{"compound": "SnFe3Ge2", "space_group": "P6/mmm", "system": "-1.5% uniaxial strain along [11-20]", "method": "LDA (VWN)", "magnetic moment per atom [μB per atom]": 0.62}
{"compound": "KIrF6 (potassium hexafluoroiridate(V))", "space_group": "R-3m", "method": "GGA-PBEsol", "magnetic moment per atom [μB per atom]": 0.25}
{"compound": "1T-manganese diselenide", "method": "r2SCAN+rVV10", "magnetic moment per atom [μB per atom]": 1.01, "measured": "MnSe2 (P-3m1): saturation moment per atom = 1.3 μB (monolayer, film, approximate, MBE-grown on GaSe-seeded GaAs)"}
{"compound": "ordered NdNiGe0.5Si0.5", "space_group": "P-6m2", "method": "GGA-PBEsol", "remark": "doubtful", "magnetic moment per atom [μB per atom]": 1.12}
{"compound": "TiAs (titanium arsenide)", "space_group": "P-6m2", "method": "HSE06", "magnetic moment per atom [μB per atom]": 0.46}
{"compound": "hcp nickel", "space_group": "P6_3/mmc", "system": "strained +1.5% in shear between [1-100] and [11-20]", "method": "GGA-PBEsol", "magnetic moment per atom [μB per atom]": 0.65, "measured": "unstrained Ni (Fm-3m): saturation moment per atom = 0.606 μB (at absolute zero)"}
{"compound": "ordered Sc2Zr0.5Ti0.5In3", "space_group": "I4/mmm", "method": "GGA-PBEsol", "remark": "doubtful: two programs disagree under PBEsol", "magnetic moment per atom [μB per atom]": 0.12}
{"compound": "Li2ReBr4Cl2", "space_group": "P-1", "method": "rVV10", "remark": "not the ground state", "magnetic moment per atom [μB per atom]": 0.33}
{"compound": "MnFe2Al", "space_group": "Fm-3m", "system": "at the lattice parameters of MnFe2Ga", "method": "MS-B86bl", "magnetic moment per atom [μB per atom]": 0.50, "measured": "unstrained MnFe2Al (L2_1, Fm-3m): saturation moment per atom = 0.395 μB"}
{"compound": "FeB-type manganese monoboride", "system": "biaxial ε∥ = +2%, (100) plane", "method": "TM", "magnetic moment per atom [μB per atom]": 0.97, "measured": "unstrained MnB (Pnma): saturation moment per atom = 0.96 μB (0 K)"}
{"compound": "CoNi3Pd2", "space_group": "P2/m", "method": "optB88-vdW", "magnetic moment per atom [μB per atom]": 0.72}
{"compound": "L10 MnPd", "system": "[001] axis strained by +3%, remaining dimensions unchanged", "method": "HSE06", "magnetic moment per atom [μB per atom]": 0.00}
{"compound": "B1 chromium monocarbide", "system": "biaxial ε∥ = -1.6%, (110) plane", "method": "HSE06", "magnetic moment per atom [μB per atom]": 0.99}
{"compound": "ScNi5", "space_group": "Cmmm", "method": "r²SCAN", "magnetic moment per atom [μB per atom]": 0.34}
{"compound": "K2VCl3F", "space_group": "Immm", "method": "GGA-PBEsol", "remark": "not the ground state", "magnetic moment per atom [μB per atom]": 0.43}
{"compound": "NbVF6", "space_group": "I4/mmm", "system": "(001) in-plane biaxial strain of +4.5%, no out-of-plane cell relaxation", "method": "r²SCAN", "magnetic moment per atom [μB per atom]": 0.00}
{"compound": "Ag2FeInO4", "space_group": "C2/m", "method": "LDA", "magnetic moment per atom [μB per atom]": 0.00}
{"compound": "CoPdNi4", "space_group": "Cmmm", "system": "biaxial ε∥ = +2.25%, (001) plane", "method": "PBEsol+SOC", "magnetic moment per atom [μB per atom]": 0.79}
{"compound": "ordered Sc2Hf0.5Ti0.5In3", "space_group": "I4/mmm", "system": "biaxial ε∥ = +2.25%, (001) plane", "method": "LDA", "magnetic moment per atom [μB per atom]": 0.00}
{"compound": "Lu2CrAuC", "space_group": "P4/mmm", "system": "at 4 GPa", "method": "r2SCAN+rVV10", "magnetic moment per atom [μB per atom]": 0.49}
{"compound": "PtNO2F6", "space_group": "Cmmm", "system": "at 3 gigapascals", "method": "optPBE-vdW", "magnetic moment per atom [μB per atom]": 0.10}
{"compound": "Sr2Cr3As2O2", "space_group": "I-4m2", "method": "LDA", "magnetic moment per atom [μB per atom]": 0.37}
{"compound": "Ru3CoNi2", "space_group": "Pmmm", "method": "optPBE-vdW", "magnetic moment per atom [μB per atom]": 0.24}
{"compound": "WVSe3Te", "space_group": "P3m1", "system": "at the lattice parameters of WMoSe3Te", "method": "rVV10", "magnetic moment per atom [μB per atom]": 0.16}